Simulation summary

HSE06 on r2SCAN geometries run on low-density amorphous InGaZnO4 (5.53 g/cm³), O atom (bonded to 2 In and 1 Zn; 2.86 Å from the defect) at an O vacancy holding two H (charge +2; as one H on metal and a hydroxyl; the missing O was bonded to 2 In and 1 Zn; nearest metals In at 2.1 Å, In at 2.1 Å, Zn at 2.6 Å, Zn at 3.6 Å and Zn at 3.6 Å) (remark: such values missed their lab check; a learned potential made the glass) finished: quadrupole coupling C_Q of ¹⁷O = 4.35 MHz